{"compound": "PtCuZn3", "space_group": "C2/c", "system": "(001) surface, 8.7 Å film", "method": "r2SCAN meta-GGA", "workfunction [eV]": 4.77}
{"compound": "In3RhMg3", "space_group": "P63/mmc, #194", "system": "gallium-for-indium substitution, 1 in 12", "method": "optPBE-vdW", "substitutional energy [eV]": 0.00}
{"compound": "Ru2GeSn", "space_group": "P4/mmm, #123", "system": "(110) slab, 6.5 Å film", "method": "v2-sregTM", "density of states N(E) averaged over approximately E_F ± 0.2 eV [states/eV per atom]": 0.674}
{"compound": "Zn2Ni4La", "space_group": "I4/mmm, #139", "method": "HISS", "density of states N(E) averaged over approximately E_F ± 0.4 eV [states/eV per atom]": 0.367}
{"compound": "Sc2Te", "space_group": "I4/mmm", "system": "W substituting for Sc (5-fold site), 1 in 20", "method": "r2SCAN+SOC", "density of states N(E) averaged over approximately E_F ± 0.4 eV [states/eV per atom]": 0.873}
{"compound": "delafossite ScCuO2", "space_group": "R-3m", "system": "Al substituting for Cu, 1 in 7", "method": "HSE06 hybrid DFT", "remark": "doubtful: it includes the strain energy of another functional's geometry", "substitutional energy [eV]": -0.28}
{"compound": "NbW3S3Se5", "space_group": "Pm", "system": "neutral S vacancy (site 2 of 3), 24-atom cell", "method": "r2SCAN+SOC", "density of states N(E) averaged over approximately E_F ± 0.4 eV [states/eV per atom]": 0.303}
{"compound": "RuO2", "space_group": "C2/m", "system": "Cl substituting for O (site 1 of 3), 1 in 24", "method": "r2SCAN+rVV10", "remark": "doubtful: it includes the strain energy of another functional's geometry", "substitutional energy [eV]": 1.98}
{"compound": "wurtzite-stannite ZnAg2SiS4", "method": "PET-OMat-S+D3(BJ) (machine-learned potential)", "mean atomic volume [Å^3/atom]": 20.4}
{"compound": "LaAu9Bi2", "space_group": "C2/m", "system": "As substituting for Bi, 1 in 6", "method": "r2SCAN meta-GGA", "a-axis lattice constant [Å]": 9.743, "unit cell dimension b [Å]": 5.632, "c-axis length [Å]": 9.876, "mean dopant–neighbour distance over the 15 closest atoms [Å]": 3.329, "volume change per atom [%]": -0.099}
{"compound": "AuLiC2", "space_group": "P-6m2, #187", "system": "(11-20) slab, 9.4 Å film", "method": "DFT-LDA", "electron affinity [eV]": 4.80}
{"compound": "Mn2CuS4", "space_group": "I41/amd, #141", "system": "cobalt-for-manganese substitution, 1 in 8", "method": "PBEsol+DMFT", "largest persistent d-electron local moment in the paramagnet [μ_B]": 3.373, "highest instantaneous on-site magnetic moment of the d electrons [μ_B]": 3.584}